Calculated properties

Compound	System	Theory	Nearest-neighbour distance d_NN of Pb (neighbour: Se), charge -2 [Å]	Distance of the Pb atom from the lattice site, charge -2 [Å]
2H-WSe2	point defect Pb_W	DD-RSH-CAM	2.69	0.22